compound; space group; case; theory; remark; result
zincblende GeSi; F-43m; H–H complex (H_{i}–H_{i}), an ordered alloy, charge 0, C2v symmetry, local vibrational mode: the highest of 4, mainly a stretch of H-H; r2SCAN; -; "anharmonic fundamental wavenumber (along this mode alone) 3561 cm-1; anharmonic first-overtone wavenumber 6768 cm-1; anharmonic fundamental wavenumber (with D in place of both H) 2590 cm-1; anharmonic H/D wavenumber ratio 1.375; anharmonic change of the wavenumber (from the harmonic one) -8.6 %"
cubic indium(III) oxide; -; H–C complex (H_{i}–C_{O}), charge -1, C1 symmetry, local vibrational mode: the highest of 4, mainly a stretch of C-H; r2SCAN; -; "anharmonic fundamental wavenumber (along this mode alone) 2918 cm-1; anharmonic first-overtone wavenumber 5711 cm-1; anharmonic fundamental wavenumber (with D in place of H) 2164 cm-1; anharmonic H/D wavenumber ratio 1.348; anharmonic change of the wavenumber (from the harmonic one) -4.1 %"
hafnon (hafnium orthosilicate); -; H–vacancy complex (H_{i}–v_{Si}), charge -3, C1 but nearly Cs symmetry, local vibrational mode: the only one, mainly a stretch of O-H; r2SCAN; the neighbours' giving way would lower it by roughly 1%; "anharmonic fundamental wavenumber (along this mode alone) 3202 cm-1; anharmonic first-overtone wavenumber 6153 cm-1; anharmonic fundamental wavenumber (with D in place of H) 2381 cm-1; anharmonic H/D wavenumber ratio 1.345; anharmonic change of the wavenumber (from the harmonic one) -6.7 %"
HfZrO4; Pc; vacancy of Zr next to interstitial H, polar orthorhombic phase, Hf and Zr in alternate (001) planes, charge -1, C1 symmetry, local vibrational mode: the highest of 3, mainly a stretch of O-H; r2SCAN; the neighbours' giving way would lower it by roughly 1%; "anharmonic fundamental wavenumber (along this mode alone) 3336 cm-1; anharmonic first-overtone wavenumber 6464 cm-1; anharmonic fundamental wavenumber (with D in place of H) 2468 cm-1; anharmonic H/D wavenumber ratio 1.352; anharmonic change of the wavenumber (from the harmonic one) -5.5 %"